First-principles data

Calculations on an orthorhombic (Pca2_1) Hf₀.₅Zr₀.₅O₂(111) ferroelectric capacitor with Ru(0001) electrodes at zero bias (6 cation planes thick, ordered alloy, hcp Ru strained to fit the film, abrupt single-domain model, polarization counted from cubic fluorite, with 1/4 O added for each outermost cation at its top interface) with r2SCAN+rVV10 (remark: not checked against measurements) yield a difference between the polarities in the two interfaces' mean electron barrier (polarized up minus down) of -0.07 eV, an energy difference between the polarities (polarized up minus down) of -0.36 J/m² and a voltage on the top electrode that makes both polarities equally stable (to first order) of 0.52 V.

With TASK on r2SCAN+rVV10 geometries, we obtain for an orthorhombic (Pca2_1) Hf₀.₅Zr₀.₅O₂(001) ferroelectric capacitor with Mo(110) electrodes at zero bias (8 cation planes thick, ordered alloy, bcc Mo strained to fit the film, abrupt single-domain model, polarization counted from cubic fluorite, with W in place of all the outermost cations and 1 O added for each outermost cation at its top interface) (remark: not checked against measurements) a difference between the polarities in the two interfaces' mean electron barrier (polarized up minus down) of -0.33 eV.